First-principles data

Crystal  Space group  System  Functional  Remark  Result
ScInTe$_2$Se  P2/m, #10  -  DFT (r2SCAN)  -  density of states within about 0.2 eV of the Fermi level 0.438 states/eV per atom
CsKMgSe2  P-4m2  at 1.5 GPa  GLLB-SC  doubtful  hole mass (harmonic mean over directions) 1.525 m_e
CuGe3Te4  Cmmm  +1.6% uniaxial strain along [001], other dimensions held  CHGNet 0.3.0 (machine-learned potential)  -  energy relative to the unstrained cell 1.137 meV/atom; uniaxial stress, positive in tension 0.798 GPa
IrPtGeSi  Pm, #6  +3% (001) biaxial strain  DFT-PBE  -  volume 16 Å³ per atom